Simulation summary

crystal & case & functional & remark & IP_ad [eV] & vertical electron affinity (VEA) [eV] & AEA [eV] & vertical detachment energy (VDE) of the anion [eV] \\
\hline
gaseous Os(OH) & name: hydroxoosmium & B2GP-PLYP-D3(BJ)//ωB97X-D3(BJ) & not checked against measurements & 8.37 & 0.85 & 1.06 & 1.45 \\